{"compound": "tetragonal Ru2GeSi", "space_group": "P4/mmm", "system": "under biaxial strain of -1% in the (110) plane", "method": "revTPSS", "remark": "doubtful", "mean Fermi velocity [10⁵ m/s]": 7.827}
{"compound": "SnCdS2", "space_group": "P4mm", "system": "at 0.5 GPa", "method": "DFT-LDA", "mean Fermi velocity [10⁵ m/s]": 4.333}
{"compound": "rock-salt EuS", "system": "uniaxial [111] strain of -1.6%", "method": "GGA-PBEsol", "mean Fermi velocity [10⁵ m/s]": 1.500, "largest spin moment on one atom [μB]": 6.744}
{"compound": "hexagonal HfN", "space_group": "P63/mmc", "system": "under an applied pressure of 10 GPa", "method": "GGA-PBEsol", "remark": "doubtful", "mean Fermi velocity [10⁵ m/s]": 5.205}
{"compound": "cubic S", "space_group": "Pm-3m", "method": "r²SCAN", "remark": "doubtful", "mean Fermi velocity [10⁵ m/s]": 15.29, "shear modulus (Hill average) [GPa]": 17.21, "Young's modulus (Hill average) [GPa]": 48.60, "elastic constant C11 [GPa]": 125.0, "elastic constant C12 [GPa]": 75.04, "Poisson's ratio (Hill average)": 0.412, "lab value": "S (Fddd): Young's modulus 19.5 GPa; S (amorphous, glassy): Poisson's ratio 0.379 (273 K); S (orthorhombic, Fddd): shear modulus 5.3 GPa (single crystal, 298 K, isotropic aggregate value)"}
{"compound": "rhombohedral GdYO2", "space_group": "R3m", "system": "under biaxial strain of +1% in the (0001) plane", "method": "GGA-PBE", "mean Fermi velocity [10⁵ m/s]": 1.654, "largest spin moment on one atom [μB]": 6.900, "energy relative to the unstrained cell [meV/atom]": 1.092, "mean in-plane stress, positive in tension [GPa]": 1.866}
{"compound": "WC-type ZrTe", "system": "under biaxial strain of +1.5% in the (0001) plane", "method": "DFT-LDA", "mean Fermi velocity [10⁵ m/s]": 3.022, "energy relative to the unstrained cell [meV/atom]": 4.238, "mean in-plane stress, positive in tension [GPa]": 1.908}
{"compound": "hexagonal PdGe", "space_group": "P63/mmc", "method": "rVV10", "remark": "doubtful", "mean Fermi velocity [10⁵ m/s]": 6.546}
{"compound": "trigonal TiS2", "space_group": "P-3m1", "system": "+3% biaxial strain in (0001), no Poisson relaxation", "method": "DFT-LDA", "mean Fermi velocity [10⁵ m/s]": 2.979, "energy relative to the unstrained cell [meV/atom]": 17.41, "mean in-plane stress, positive in tension [GPa]": 5.112}
{"compound": "tetragonal NiAg3", "space_group": "P4/mmm", "system": "uniaxially strained by -1.5% along [110], zero transverse strain", "method": "WC", "mean Fermi velocity [10⁵ m/s]": 5.511}
{"compound": "Ag2InSn", "space_group": "Cmmm", "method": "GGA-PBE", "mean Fermi velocity [10⁵ m/s]": 11.10, "shear modulus (Hill average) [GPa]": 5.89, "Young's modulus (Hill average) [GPa]": 17.16, "Poisson's ratio (Hill average)": 0.456, "longitudinal speed of sound in a polycrystal [km/s]": 2.909, "transverse speed of sound in a polycrystal [km/s]": 0.830}
{"compound": "orthorhombic Se", "space_group": "Pmc21", "system": "under an applied pressure of 1.5 GPa", "method": "PBE+D3(BJ)", "remark": "doubtful", "mean Fermi velocity [10⁵ m/s]": 11.69}